Calculated properties

crystal; space group; method; result
monoclinic PaCuBaSe₄; P2₁/m; r2SCAN+rVV10; "dNN(Cu–Se) 2.33 Å; dNN(Pa–Se) 2.74 Å; dNN(Ba–Se) 3.09 Å"
HfNbTe4; P2/m; r2SCAN+rVV10; "dNN(Nb–Te) 2.82 Å; dNN(Hf–Te) 2.86 Å"
monoclinic Cu₂AgSe₃; Cc; r2SCAN; "dNN(Cu–Se) 2.33 Å; dNN(Ag–Se) 2.57 Å"
rhombohedral NaAgC₂O₆; R3̄; r2SCAN; "dNN(C–O) 1.28 Å; dNN(Ag–O) 2.20 Å; dNN(Na–O) 2.35 Å"
KTlIn2Cl8; I-4; r2SCAN+rVV10; "dNN(In–Cl) 2.39 Å; dNN(K–Cl) 3.18 Å; dNN(Tl–Cl) 3.21 Å"
tetragonal CuZrSi₂; I4/mmm; r2SCAN; "dNN(Cu–Si) 2.38 Å; smallest silicon–silicon separation d_min 2.63 Å; dNN(Zr–Si) 2.78 Å"
AuInAs2; C2/m; r2SCAN; "smallest arsenic–arsenic separation d_min 2.48 Å; dNN(Au–As) 2.54 Å; dNN(Au–In) 2.87 Å"
monoclinic Cu₇RaK₃S₆; C2/m; r2SCAN; "dNN(Cu–S) 2.16 Å; dNN(K–S) 3.07 Å; dNN(Ra–S) 3.27 Å"
monoclinic Al₆Ga₅Ag; C2/m; r2SCAN; "dNN(Ga–Al) 2.81 Å; dNN(Ag–Al) 2.82 Å"
orthorhombic Ti₃Sc; Pmmn; r2SCAN; "smallest titanium–titanium separation d_min 2.91 Å; dNN(Sc–Ti) 2.99 Å"
orthorhombic N₂H₁₀P₂O₆; Pccn; r2SCAN+rVV10; "dNN(N–H) 1.02 Å; dNN(H–O) 1.03 Å; dNN(P–O) 1.51 Å"
rhombohedral TlMnP₂O₈; R3̄; r2SCAN+U; "dNN(P–O) 1.54 Å; dNN(Mn–O) 1.88 Å; dNN(Tl–O) 2.77 Å"
monoclinic PaCrTl₂Se₄; P2/m; r2SCAN+rVV10; "dNN(Cr–Se) 2.68 Å; dNN(Pa–Se) 2.82 Å; dNN(Tl–Se) 3.21 Å"
monoclinic AuSbSe; C2/c; r2SCAN+rVV10; "dNN(Au–Se) 2.59 Å; dNN(Sb–Se) 2.62 Å"
monoclinic Ir₃Y₃Si; C2/m; r2SCAN; "dNN(Ir–Si) 2.36 Å; smallest iridium–iridium separation d_min 2.67 Å; dNN(Y–Ir) 2.86 Å; dNN(Y–Si) 2.95 Å"
trigonal PuPtSrO₆; P3̄1c; r2SCAN; "dNN(Pt–O) 2.01 Å; dNN(Pu–O) 2.08 Å; dNN(Sr–O) 2.51 Å"
monoclinic ReLiCl₆; C2/m; r2SCAN+rVV10; "dNN(Re–Cl) 2.31 Å; dNN(Li–Cl) 2.43 Å"
C8H10N4; P21/c; r2SCAN+rVV10; "dNN(H–N) 1.01 Å; dNN(C–H) 1.08 Å; dNN(C–N) 1.30 Å; smallest carbon–carbon separation d_min 1.39 Å"
tetragonal AlFe₅Ta₂B₂; P4/mbm; r2SCAN; "dNN(Fe–B) 2.04 Å; dNN(Ta–B) 2.45 Å; dNN(Fe–Al) 2.46 Å"
orthorhombic In₂IrBa; Cmcm; r2SCAN; "dNN(Ir–In) 2.79 Å; dNN(Ba–Ir) 3.14 Å"
cubic perovskite rubidium zinc fluoride; Pm3̄m; r2SCAN; "dNN(Zn–F) 2.05 Å; dNN(Rb–F) 2.90 Å"
triclinic C₂H₆OSe; P1̄; r2SCAN+rVV10; "dNN(C–H) 1.09 Å; dNN(O–Se) 1.68 Å"
orthorhombic MnLa₂BaN₄; Cmcm; r2SCAN; "dNN(Mn–N) 1.79 Å; dNN(La–N) 2.51 Å; dNN(Ba–N) 2.94 Å"
monoclinic Zr₈S₃; C2/m; r2SCAN; dNN(Zr–S) 2.60 Å
triclinic C₁₄H₂₈CdN₂O₁₂S₂; P1̄; r2SCAN+rVV10; "dNN(H–O) 0.98 Å; dNN(N–H) 1.03 Å; dNN(H–C) 1.08 Å; smallest carbon–carbon separation d_min 1.39 Å; dNN(O–S) 1.47 Å; dNN(Cd–O) 2.25 Å"
monoclinic C₁₄H₁₂FeN₂O₆; C2/c; r2SCAN+rVV10; "dNN(H–C) 1.08 Å; dNN(C–O) 1.25 Å; dNN(N–C) 1.34 Å; dNN(Fe–O) 2.08 Å"
monoclinic RbHS₂O₇; P2₁/c; r2SCAN; "dNN(H–O) 1.02 Å; dNN(S–O) 1.43 Å; dNN(Rb–O) 2.86 Å"
tetragonal Sn₅Pt₅Nb₄; I4̄; r2SCAN; "dNN(Nb–Pt) 2.60 Å; dNN(Pt–Sn) 2.67 Å"
monoclinic Au₂Ca₃Sr₄; C2/m; r2SCAN; "dNN(Ca–Au) 3.01 Å; dNN(Sr–Au) 3.20 Å; dNN(Sr–Ca) 3.85 Å"
NbCo2Zn; P4/mmm; r2SCAN; "dNN(Co–Zn) 2.55 Å; dNN(Nb–Co) 2.60 Å"
monoclinic RaNaBO₃; C2/m; r2SCAN; "dNN(B–O) 1.39 Å; dNN(Na–O) 2.41 Å; dNN(Ra–O) 2.82 Å"
PaIrPO; P4/nmm; r2SCAN; "dNN(Pa–O) 2.36 Å; dNN(Ir–P) 2.40 Å"